Calculated properties

Task: estimate the HSE06 result for a vacant O site near the interface of the Hf0.5Zr0.5O2/SiO2 stack on the (001) face of Si (0.1 Å into the amorphous Hf0.5Zr0.5O2 from interface 2, the first interface of SiO2 with Hf0.5Zr0.5O2, total charge +1, reaction: H in the O vacancy → the vacancy + H on a nearby anion) (remark: one path at one site in one model; not checked against measurements).
Answer: activation energy of the forward reaction 1.80 eV

Q: What does r2SCAN + spin-orbit coupling + Boltzmann transport with a constant mean free path give for HgPd5Se (space group #123) (r²SCAN geometry) (remark: the same calculation in r2SCAN missed its lab check; a component's sign depends on the scattering that is assumed)?
A: The weak-field ordinary Hall coefficient at 295 K with the magnetic field along the a axis is 7.10 ×10⁻¹⁰ m³/C, the ordinary Hall resistivity per unit field ρH/B at 295 K for weak B along c (negative for electron-like conduction) is -3.72 ×10⁻¹⁰ m³/C and the directionally averaged low-field Hall coefficient R0 at T = 295 K is 3.49 ×10⁻¹⁰ m³/C.

Task: estimate the optB88-vdW//rev-vdW-DF2 result for NH2 adsorbed on the Al/Co termination of CoAl(110) (remark: the same calculation in rev-vdW-DF2 missed its lab check).
Answer: energy of formation from NH3(g) and H2(g) -0.66 eV

Q: What does DD-r2SCAN give for the Ge_{Al}–H_{i} complex in w-aluminium nitride (most stable geometry for each charge state) (remark: not checked against measurements)?
A: The minimum principal component of the elastic dipole tensor for q = 0 (positive = expansive) is 2.5 eV, the median of the three elastic dipole tensor eigenvalues for the defect with charge 0 (positive when the crystal tends to expand) is 2.9 eV and the largest eigenvalue of the defect force-dipole tensor at charge 0 (positive when the defect expands the lattice) is 8.8 eV.

Task: estimate the scalar-relativistic r2SCAN result for an isolated neutral He–Zn atom pair (lowest-energy state found, μ > 0 for Zn(δ+) polarity).
Answer: electric dipole moment μ(r = 1.2 Å) -3.85 D, electric dipole moment μ(r = 1.3 Å) -3.56 D, electric dipole moment μ(r = 1.4 Å) -3.23 D, electric dipole moment μ(r = 1.5 Å) -2.89 D, electric dipole moment μ(r = 1.6 Å) -2.55 D and electric dipole moment μ(r = 1.8 Å) -1.92 D

Task: estimate the HISS result for the P_{O} defect in indium gallium zinc oxide (space group #10) (cations ordered, O site, first shell of 3 In + 1 Zn with mean distance 2.12 Å, m_tot = 0 μB at q = +7 and 1 μB at q = +6, metastable (not lowest-energy) state at q = +7) (remark: it has rearranged away from the named sites; one charge is never the lowest (negative U); an unsure charge correction; such values missed their lab check).
Answer: ΔE_rel at q = +7, initial geometry q = +6 1.55 eV

Q: What does r2SCAN+rVV10 give for MoOF4 adsorbed on bare Co(0001) slab (0.84 nm² supercell) (remark: the adsorbed molecule has a nearly broken bond)?
A: The adsorption-induced dipole moment per cell, positive if its positive end points away from the surface is -0.38 e Å, the ΔΦ_ads is 0.83 eV, the zero-point energy correction to the adsorption energy is -0.03 eV and the harmonic adsorption entropy at 250 °C and 1 bar is -175 J/(mol K).

Task: estimate the r2SCAN+rVV10 result for one Ne atom in Si2N2O (amorphous) (at the migration bottleneck of one glass model, inside a ring with 5 Si, 4 N and 1 O members, centred 1.85 Å from the nearest atom before gas insertion, tightest contact 2.19 Å from guest Ne to host O) (remark: not checked against measurements; a learned potential made the glass).
Answer: activation energy for permeation, from the gas phase to the top of the easiest path through the glass 2.24 eV, activation energy for diffusion, from the most stable site to the top of the easiest path through the glass 2.38 eV and ΔZPE (permeation barrier) 0.05 eV

Task: estimate the ωB97M-V//ωB97X-D3(BJ) result for the gas-phase dissociation TaCl4(OSiH3)⁻ → TaCl3(OSiH3)⁻ + Cl (remark: not checked against measurements; far from the other functionals; spin-contaminated).
Answer: ΔE of dissociation at 0 K 4.43 eV

Task: estimate the HSE06-D3//r2SCAN+rVV10 result for SiF4 adsorbed on bare MgO(100) (coverage 0.71 per nm², intact) (remark: not checked against measurements).
Answer: energy of adsorption, negative when adsorption is favorable -2.00 eV

Q: What does r2SCAN+rVV10 give for HfO2 in the polar orthorhombic phase (space group Pca2_1, No. 29) with uncompensated V_O on 4.69% of O sites (Hf32O61 supercell, cell shape and volume relaxed to zero stress)?
A: The cell volume divided by the number of cation sites is 32.87 Å^3 and the mean polar shift of the anions from ideal fluorite positions is 0.310 Å.

Task: estimate the HSE06-D3(BJ)//r2SCAN+rVV10 result for the reaction Cu(CO)2* + 2 Cl* → Cu vacancy + CuCl2(CO)2(g) at a top Cu atom (originally bonded to 4 Cl) on (001)-oriented CuCl2 surface (1.67 nm² surface cell) (remark: not checked against measurements; a lower magnetic state may exist; an electron also moves, which the equation doesn't show; its electronic state is in doubt).
Answer: ΔE_des of the etch product 1.39 eV

Q: What does ωB97M-V//ωB97X-D3(BJ) give for gaseous Mo(C2H4)(CO)5⁻ (in loosely held pieces, anion of: pentacarbonyl(ethylene)molybdenum)?
A: The multiplicity of the electronic ground state is 2.

Q: What does HSE06 give for the V_{Ga} defect in zincblende gallium monoarsenide (space group #216) (charge -1, spin 1, about C3v symmetry, nucleus: Ga with 4 As at 2.45 to 2.46 Å, 4.86 Å from the atom with the most spin, mean of 3 alike) (remark: probably depends on the cell's size; the isotropic part lacks core polarization)?
A: The A_iso(⁶⁹Ga) is -6.64 MHz and the dipolar hyperfine coupling T(⁶⁹Ga) (A∥ = A_iso + 2T) is -0.14 MHz.

Q: What does r2SCAN give for the He_{i} defect in diamond cubic elemental silicon (in the energetically most favorable arrangement on its migration route) (remark: this method missed its lab check)?
A: The relaxation volume ΔV_rel of the 0 charge state is 4.4 Å^3.

Task: estimate the LAK on r2SCAN geometries result for a Ga atom (bonded to 5 O; 2.99 Å from the defect) at interstitial H (charge -1; as H on metal; nearest metals Ga at 1.6 Å, Ga at 1.9 Å, Ga at 2.8 Å, Ga at 2.9 Å and Ga at 2.9 Å) in amorphous Ga2O3 (remark: such values missed their lab check; a learned potential made the glass; usually not the lowest form at this charge; the sign means little, as η is near 1).
Answer: quadrupole interaction constant C_Q of the ⁷¹Ga nucleus -19.4 MHz

Q: What does B3LYP-D4/C-PCM give for the intermediate in the aqueous oxidation of the Ge-Ge bond of Ge(GeH3)2F-GeH3 (a cluster model of germanium) by HO2⁻ (3 further explicit waters, etchant at 1 mol/L, multistep oxidation; at this point: adduct)?
A: The internuclear distance of the scissile Ge–Ge bond to the leaving group is 2.439 Å, the new Ge–O bond length is 1.999 Å and the entering group–reaction centre–leaving group bond angle is 91 deg.

Q: What does transition-state theory on optB88-vdW//r2SCAN+rVV10 give for (cyclopentadienyl)tris(dimethylamido)hafnium adsorbed on a full inhibitor layer of trichloro(propyl)silane (bound by Si(nPr)Cl3 → SiC3H7Cl2* + Cl*; 2.0 per nm²) on bare Cu(111) slab (1.48 nm² supercell, gas pressure 10 Pa) (remark: not checked against measurements; with estimated vibrations)?
A: The log10 θeq of the intact molecule at 250 °C, neglecting reactions is -5.9.

Task: estimate the r2SCAN+rVV10 result for Ce-alloyed polar Pca2₁ HfO2 with Ce on 25% of cation sites (fully relaxed, single Hf24Ce8O64 SQS) (remark: not checked against measurements).
Answer: mean high-frequency relative permittivity 5.30

Task: estimate the r2SCAN result for CdAu3 (space group #221) (remark: not checked against measurements).
Answer: areal ballistic conductance for transport normal to the (001) plane 0.835 ×10¹⁵ S/m², areal ballistic conductance for transport normal to the (110) plane 0.875 ×10¹⁵ S/m², areal ballistic conductance for transport normal to the (111) plane 0.848 ×10¹⁵ S/m² and average Sharvin conductance per unit area over all plane orientations 0.851 ×10¹⁵ S/m²

Q: What does HSE06 + Boltzmann transport with a constant relaxation time give for NiZr2P2 (space group #194) (r²SCAN geometry) (remark: the same calculation in r2SCAN missed its lab check on Hall coefficients for a constant mean free path)?
A: The weak-field ordinary Hall coefficient at 295 K with the magnetic field along the a axis is -25.7 ×10⁻¹⁰ m³/C, the ordinary Hall resistivity per unit field ρH/B at 295 K for weak B along c (negative for electron-like conduction) is -24.4 ×10⁻¹⁰ m³/C and the directionally averaged low-field Hall coefficient R0 at T = 295 K is -25.3 ×10⁻¹⁰ m³/C.

Task: estimate the TASK result for near-interface oxygen vacancy in a-SiO2/a-InGaZnO4 (mixed Ga/In/Zn coordination (1/1/1), 6.4 Å inside a-InGaZnO4 from interface 1) (remark: one site in one model; shallow levels aren't counted; a nearby site is lower; a lower state of another sort isn't counted; a lower structure may be missing).
Answer: energetically favored charge state with the Fermi level at the top of the valence band of amorphous InGaZnO4 2 e and stable defect charge for the Fermi level at the bottom of the conduction band of amorphous InGaZnO4 0.00 e

Q: What does PBEsol + Boltzmann transport with a constant mean free path give for PtPb2 (space group I4/mcm) (r2SCAN structure) (remark: not checked against measurements)?
A: The orbital magnetoresistance with the field perpendicular to the current (three-axis average, field × mean free path = 100 T nm) is 3.0 %, the orbital magnetoresistance with the field perpendicular to the current (three-axis average, field × mean free path = 1000 T nm) is 73 %, the longitudinal orbital magnetoresistance Δρ/ρ at Bℓ = 100 T nm, averaged over three axes is 1.9 % and the longitudinal orbital magnetoresistance Δρ/ρ at Bℓ = 1000 T nm, averaged over three axes is 29 %.

Q: What does rev-vdW-DF2 give for Al–I bond cleavage in Al(N(CH3)2)I* to give Al(N(CH3)2)* and I* on Al-terminated Al3Ta(110) (remark: this method missed its lab check)?
A: The transition-state energy relative to the adsorbed reactant is 0.67 eV.

Q: What does optB86b-vdW give for a stack of α-In2Se3 (fourfold side up), α-In2Se3 (fourfold side down) and α-In2Se3 (fourfold side down) (bottom to top) in AcBbA CbBaC AbBcA stacking (site order: bottom to top, uppercase = anion) (remark: not checked against measurements; rough, as the gap is nearly or fully closed)?
A: The valence band edge Ev relative to the vacuum above the top surface is -6.441 eV and the CB edge position vs. top vacuum level is -6.518 eV.

Q: What does PBE0-D3(BJ) on r2SCAN+rVV10 geometries give for one NH3 molecule in hydrogenated amorphous silicon, with 10% H (modelled as H12Si108) (at one cell's bottleneck, in a ring of 12 Si atoms, centred 2.25 Å from the nearest atom of the undisturbed glass, closest contact H to H 1.79 Å) (remark: not checked against measurements; a learned potential made the glass; bonds of the glass change; for the intact gas, which may also react with the glass; another electronic state may be lower; a lower path may be missing)?
A: The activation energy for permeation, from the gas phase to the top of the easiest path through the glass is 2.54 eV.

Task: estimate the scalar-relativistic r2SCAN result for an isolated neutral Cr–Rb atom pair (unrestricted formalism, lowest electronic state obtained).
Answer: ⟨S^2⟩ at 2 Å separation 8.89, ⟨S^2⟩ at 2.2 Å separation 8.92, ⟨S^2⟩ at 2.4 Å separation 8.93, ⟨S^2⟩ at 2.6 Å separation 8.93 and ⟨S^2⟩ at 2.8 Å separation 8.95

Task: estimate the r2SCAN+rVV10 result for Al0.67Sc0.33N (wurtzite), Mg content 8.33% and Si content 8.33% of cation sites (zero stress, one Al24Sc16Si4Mg4N48 special quasirandom structure (SQS), single-domain) (remark: not checked against measurements).
Answer: elastic constant C11 298 GPa, elastic constant C12 145 GPa, elastic constant C13 130 GPa, elastic constant C33 190 GPa and elastic constant C44 98 GPa

Q: What does HSE06 + Boltzmann transport with a constant mean free path give for Lu2Cu2In (space group P4/mbm) (r2SCAN structure) (remark: the same calculation in r2SCAN missed its lab check; so anisotropic that a polycrystal's value can lie far from the mean)?
A: The weak-field ordinary Hall coefficient at 295 K with the magnetic field along the a axis is 1.81 ×10⁻¹⁰ m³/C, the ordinary Hall resistivity per unit field ρH/B at 295 K for weak B along c (negative for electron-like conduction) is 0.439 ×10⁻¹⁰ m³/C and the directionally averaged low-field Hall coefficient R0 at T = 295 K is 1.35 ×10⁻¹⁰ m³/C.

Task: estimate the r2SCAN on r2SCAN+rVV10 geometries result for a C atom (bonded to 3 H and Si; one of 3 alike) of intact adsorbed SiHMe3 on bare (100) face of TiN (surface coverage 0.86 nm⁻²) (remark: the hole is probably overscreened in this small cell).
Answer: Q_Bader of C (final state, incl. core-hole charge) -1.49 e and Bader electrons gained by the adsorbate upon core-hole creation (overestimates the charge transfer) 0.55

Q: What does ωB97M-V//r2SCAN+rVV10 give for the etch step (*O)2SiF(OH) + HF(g) + HF(g) → (*O)SiF2(OH) + *OH + HF(g) (HF breaking the Si-O back bond, with a second HF as the proton's relay) on amorphous SiO2 with a surface OH concentration of 4.1 × 10¹⁴ cm⁻² (Si site, starting bonds (Å): F 1.59, O 1.59, O 1.61, O 1.63, cell 1.45 nm²) (remark: r2SCAN+rVV10 missed its lab check on barriers; a better way to the gas may need less; one patch of a glass that a learned potential made; one site of one small amorphous model; the reference surface relaxed to a lower form; the surface is metastable, as it has a lower form)?
A: The largest cumulative energy rise from any state to a later one on the reaction and desorption pathway is 0.97 eV.

Task: estimate the r2SCAN+rVV10//rev-vdW-DF2 result for rock-salt HfC (space group Fm-3m) (remark: not checked against measurements).
Answer: harmonic ΔG of formation at 200 °C -1.127 eV/atom, harmonic ΔG of formation at 300 °C -1.124 eV/atom and harmonic ΔG of formation at 400 °C -1.121 eV/atom